Q: What does transition-state theory with Eckart tunneling on ωB97M-V//ωB97X-D3(BJ) give for the gas-phase reaction CH3CH2OH + SiCl(OSiH3)3 → HCl + Si(OSiH3)3(OCH2CH3) (second reactant: a molecular model of a chloride; surface modeled: silica) (remark: not checked against measurements)?
A: The log10 of the ratio of reaction rate to collision rate at 100 °C in the high-pressure limit is -14.3, the log10 of the ratio of reaction rate to collision rate at 200 °C in the high-pressure limit is -12.9, the log10 of the ratio of reaction rate to collision rate at 300 °C in the high-pressure limit is -11.9 and the log10 of the ratio of reaction rate to collision rate at 400 °C in the high-pressure limit is -11.2.

Task: estimate the HSE06 hybrid DFT result for interstitial Rh in wurtzite GaN (P63mc) (net spin 1 μB at charge +2 and 2 μB at charge +1) (remark: such energies were too low in their lab check).
Answer: vertical emission energy for radiative electron capture at charge state +2 0.87 eV, optical ionization energy (vertical) for electron detrapping from charge +1 2.56 eV, Eem^vert (h⁺ capture, initial q = +1) 0.66 eV and vertical optical transition energy for hole ionization at q = +2 2.34 eV

Q: What does RPBE on rescaled r²SCAN geometries give for a free-standing (0001) nanofilm (thickness 0.64 nm) of Ru (P63/mmc) (3-layer slab at 300 K, current in the [11-20] direction) (remark: not checked against measurements)?
A: The width-normalized ballistic conductance is 13.4 G₀/nm, the ballistic conductance per unit area is 1.61 ×10¹⁵ S/m², the ballistic conductance per area normalized to the bulk value is 1.12 and the conductivity relative to bulk at the same constant relaxation time is 0.959.

Q: What does r²SCAN molecular dynamics give for the recoil ejection of SiCl from the surface of Si0.5Ge0.5(100)-(2×1):Cl surface with one Cl bonded to each dimer atom (7.69 eV center-of-mass recoil of SiCl along the outward normal, with its Si atom 2.03 Å below the highest atom and 3 Si-Ge bonds to the substrate, cell area 1.22 nm², T = 0 K, one trajectory)?
A: The restoring force on SiCl at 12.38 fs is 3.45 eV/Å, the restoring force on SiCl at 24.25 fs is 4.25 eV/Å, the restoring force on SiCl at 37.85 fs is 2.28 eV/Å, the restoring force on SiCl at 54.86 fs is 0.99 eV/Å, the restoring force on SiCl at 74.87 fs is 0.76 eV/Å and the restoring force on SiCl at 98.87 fs is 0.66 eV/Å.

Q: What does r²SCAN+rVV10 give for the band of the bend of SiH bonded to three Si (2 modes per cell) at the reacting site before the step Si-H* + HfCl4 → Si-HfCl3* + HCl on H-terminated Si(100)-(2×1) (one H per dimer atom) (computational cell 1.2 nm² in area)?
A: The lowest harmonic frequency in the band is 613 cm^-1 and the upper end of the band's harmonic frequency range is 621 cm^-1.

Q: What does r²SCAN+rVV10 give for single zinc adatom on suspended monolayer GaSe without defects (transition-state structure for through-plane migration across the sheet)?
A: The deformation energy of the sheet is 1.92 eV.

Task: estimate the scalar-relativistic LDA result for a pair of neutral H and Si atoms in vacuum (zero of energy at infinitely separated atoms, lowest electronic state obtained) (remark: not checked against measurements).
Answer: interatomic potential energy U(r) at r = 0.25 Å 233.5 eV, interatomic potential energy U(r) at r = 0.3 Å 163.0 eV, interatomic potential energy U(r) at r = 0.35 Å 119.9 eV, interatomic potential energy U(r) at r = 0.4 Å 91.44 eV, interatomic potential energy U(r) at r = 0.45 Å 71.27 eV and interatomic potential energy U(r) at r = 0.5 Å 56.10 eV

Q: What does r²SCAN+rVV10 give for initially bare cubic TaN(100), after replacing 7.8 N per nm² by O (periodic surface cell, 0.77 nm² in area) (remark: a rebuilt layer, which a real surface needn't reach; the starting surface has a lower form)?
A: The number of severed backbonds in the slab cell is 16.

Q: What does PBEsol on r²SCAN geometries give for the C recoil in SiC (F-43m) (184-atom simulation box at 0 K, one trajectory at recoil energy 24.8 eV, 4 bonded Si neighbours, knock-on direction tilted approx. 3° from [110] and 33° from the direction towards one of them, C atom 3.1 Å forward along the recoil axis and 0.2 Å off it) (remark: not checked against measurements)?
A: The stored energy E_stored of the displacement damage after structural relaxation is 6.80 eV.

Q: What does HSE06 hybrid DFT give for interstitial Ru in monoclinic HfO2 (P21/c) (net spin 1 μB at charge +3 and 2 μB at charge +2) (remark: a lower electronic state was found; the spin is unsure; such energies were too low in their lab check)?
A: The vertical emission energy for radiative electron capture at charge state +3 is 1.68 eV and the optical ionization energy (vertical) for electron detrapping from charge +2 is 5.32 eV.

Q: What does LDA on r²SCAN+rVV10 geometries give for a polar o-phase (Pca21) Hf0.5Zr0.5O2 (010) film with 4 layers of metal ions and vacuum on both sides (polar axis c, Hf and Zr in alternate planes, in-plane lattice relaxed, with areas as cut, bare) (remark: not checked against measurements)?
A: The surface formation energy (mean of both faces) is 1.99 J/m², the relative energy ΔE referenced to monoclinic P21/c bulk is 869.8 meV per cation, the energy of the parent bulk crystal relative to the bulk monoclinic (P21/c) phase is 43.3 meV per cation and the vacuum-level difference ΔE_vac between the two sides (absolute value) is 0.00 eV.

Task: estimate the r²SCAN+rVV10 result for a pseudomorphic Cu film on fcc Co(110) (3 monolayers).
Answer: workfunction 4.51 eV, minimum first-layer–substrate Co distance 2.50 Å, Bader charge q per atom, first atomic layer -0.05 e, absolute Hirshfeld spin moment per atom of the top layer 0.04 Bohr magnetons and d-band center of the top layer relative to the Fermi level -2.39 eV